First-principles data

At the PW6B95-D3(BJ)//ωB97X-D3(BJ) level, the formation of Al(N(CH$_3$)$_2$)2(SiH$_3$) and HN(CH$_3$)$_2$ from Al(N(CH$_3$)$_2$)3 and SiH$_4$ in the gas phase (remark: not checked against measurements) shows a Δ‡H at 298 K (singlet PES, referenced to separated reactants) of 99.5 kJ mol⁻¹.

According to RPBE//PBE0-D3(BJ), the gas-phase reaction Al(CH3CH(CH2)CH3)2(hfac) → AlH(CH3CH(CH2)CH3)(hfac) + CH3C(CH2)CH3 (hfac: hexafluoroacetylacetonate) (remark: the same calculation in ωB97M-V missed its lab check on main-group barriers) has an enthalpy of activation at 298 K for a single step of 166.4 kJ mol⁻¹.

According to detailed balance with unit sticking on r²SCAN+rVV10//rev-vdW-DF2, Ru(0001) with adsorbed RuOF$_4$ (remark: the same calculation in rev-vdW-DF2 missed its lab check on binding energies) has a base-10 logarithm of the desorption rate constant in s⁻¹ at 200 °C of -39.6, a base-10 logarithm of the desorption rate constant in s⁻¹ at 300 °C of -29.7 and a base-10 logarithm of the desorption rate constant in s⁻¹ at 400 °C of -22.7.

According to LAK on r²SCAN geometries, a Ga atom (bonded to 4 O at 1.81 to 1.92 Å) in a-InGaZnO$_4$ (quenched structure 5, no defects) (remark: such values missed their lab check; a learned potential made the glass) has a nuclear quadrupole coupling constant C_Q of ⁷¹Ga of 20.8 MHz.

At the B2GP-PLYP-D3(BJ)//ωB97X-D3(BJ) level, the gas-phase dissociative electron attachment e⁻ + RhCp(CO)(NCMe) → Rh(CO)(NCMe)⁻ + Cp (NCMe: acetonitrile) (remark: not checked against measurements) shows a 0 K thermochemical limit for the reaction of 2.09 eV.

At the rev-vdW-DF2 level, atomic P adsorbed on Mo/N-terminated β-Mo2N(001) shows a minimum bond length from adsorbed-species phosphorus to surface molybdenum of 2.50 angstrom.

According to PBEsol on HSE06 geometries, an Au$_{Si}$ center in β-Si$_3$N$_4$ (charge +1, spin 1, about C1 symmetry, nucleus: N with 3 Si at 1.76 to 1.77 Å, 2.5 Å from the atom with the most spin) has a ¹⁴N Fermi contact hyperfine constant of 4.46 MHz, an axial part b of the ¹⁴N hyperfine interaction (A∥ = a$_{iso}$ + 2b) of 4.87 MHz, a ¹⁴N nuclear quadrupole coupling constant of -0.83 MHz and an atomic spin population (Voronoi partitioning) of 0.187 electrons.

At the HSE06//r²SCAN+rVV10 level, an originally bare rutile-type TiO$_2$(110) slab with 2.6 O nm⁻² removed and 2 Cl added in place of each (lateral cell area of 1.15 nm²) (remark: a rebuilt layer, which a real surface needn't reach; sensitive to the slab's thickness) shows a ΔE$_{vac}$ vs. the unmodified surface (referenced to the potential deep in the slab) of 0.94 eV.

At the r²SCAN + T-matrix and Boltzmann transport level, Au on Si's site in 3C-SiC (space group F-43m) (neutral, 3 unpaired electrons, 1e20 defects/cm³) (remark: this method missed its lab check; leaves out scattering by the defect's spin or reorientation) shows a mean phonon-defect scattering rate τ⁻¹ at a frequency of 2 THz of 8.5 ns⁻¹, a mean phonon-defect scattering rate τ⁻¹ at a frequency of 3 THz of 1200 ns⁻¹, a mean phonon-defect scattering rate τ⁻¹ at a frequency of 4 THz of 75 ns⁻¹, a mean phonon-defect scattering rate τ⁻¹ at a frequency of 6 THz of 37 ns⁻¹, a mean phonon-defect scattering rate τ⁻¹ at a frequency of 8 THz of 64 ns⁻¹ and a mean phonon-defect scattering rate τ⁻¹ at a frequency of 12 THz of 97 ns⁻¹.

At the HSE06 ΔSCF level, a Si atom (bonded to 4 O at 1.60 to 1.64 Å; 5.9 Å into the amorphous HfSiO4 from the interface) in a stack of Si(001)–HfSiO$_4$ interface (remark: atoms' shifts narrowly missed their lab check; one small model of the interface; the frozen core made Si's shifts 12% too large in test molecules; includes this model's interface dipole) shows a Si 2p BE shift (reference: mean Si⁰ peak position inside the Si layer) of 3.39 eV.

At the r²SCAN-D4//ωB97X-D3(BJ) level, Co(CO)$_4$⁺ formation from an isolated Co$_2$(CO)$_8$ molecule (e⁻ + Co$_2$(CO)$_8$ → Co(CO)$_4$ + Co(CO)$_4$⁺ + 2e⁻) (remark: not checked against measurements; the double hybrid and the other functionals disagree; a ground state's spin is unsure) shows a 0 K thermochemical limit for the reaction of 9.43 eV.

At the RPBE//rev-vdW-DF2 level, the bond-breaking step that turns adsorbed SiCl$_4$ into adsorbed SiCl$_3$ plus chlorine adatom on Ni/Si-terminated NiSi(111) (remark: the reactant is unbound in this method, so this means little) shows an activation energy from the adsorbed reactant of 0.81 eV.

At the CCSD(T)//ωB97X-D3(BJ) level, the gas-phase dissociative ionization e⁻ + GeMe3(NH2) → GeMe3⁺ + NH2 + 2 e⁻ (remark: not checked against measurements) shows a 0 K thermochemical limit for the reaction of 10.18 eV.

At the HSE06 on r²SCAN geometries level, an H atom (neighbours Zn at 1.73 Å (which has 4 O); nearest O at 2.36 and 2.38 Å) with the most spin in its sphere at interstitial H (charge 0; as H on metal; nearest metals Zn at 1.7 Å, In at 2.5 Å, Ga at 2.6 Å, In at 2.7 Å and In at 2.7 Å) in amorphous In-Ga-Zn-O (In:Ga:Zn = 2:1:1) (remark: a learned potential made the glass; this form is never the stable one in HSE06) shows an integrated s spin density within the atom's PAW sphere of 0.242 electrons.

At the r²SCAN level, Al2O3 (space group R-3c) (corundum-type structure, in biaxial tension in (11-20), equal strains in the plane, free along its normal) (remark: past the first instability in r2SCAN) shows a perpendicular strain ε$_⊥$ at an in-plane biaxial strain of 10% of -5.7 %, a perpendicular strain ε$_⊥$ at an in-plane biaxial strain of 12% of -7.0 %, a perpendicular strain ε$_⊥$ at an in-plane biaxial strain of 14% of -8.2 % and a perpendicular strain ε$_⊥$ at an in-plane biaxial strain of 16% of -9.4 %.

According to GGA-PBEsol, W hopping between interstitial positions in cubic BN (space group F$\bar{4}$3m) (path: the lowest for long-range travel, charge +2) (remark: a rival form or path lies close; not checked against measurements) has a ΔP$_{min}$, lowest principal value of the transition-state elastic dipole tensor less the orientational average of the ground-state one (P > 0 for expansion) of -10.3 eV, an intermediate principal value of the saddle-point elastic dipole tensor relative to the orientation-averaged ground state (positive = expansive) of -7.1 eV and a maximum eigenvalue of the elastic dipole difference P$_{saddle}$ − ⟨P$_{gs}$⟩, with ⟨ ⟩ the average over orientations (positive = expansive) of 3.7 eV.